* ZrOS (P3m1): HSE06 hybrid DFT computed least direct gap 3.17 eV
* O2 Se1 Sm2 (P3̄m1): r2SCAN meta-GGA density 7.31 g/cm³, energy above competing phases -114 meV/atom